Computed values

According to r2SCAN meta-GGA, orthorhombic PuNpB8 (space group Cmmm) has a volume per atom of 10 Å³ per atom. At the DFT (PBE) level, tetragonal W2P (space group P4/nmm) shows a crystallographic density Dx of 14.84 g cm⁻³, an energy relative to competing phases of 129 meV/atom, an E_coh per atom of 6.90 eV atom⁻¹ and a total density of states (TDOS) at EF of 0.45 per eV per atom.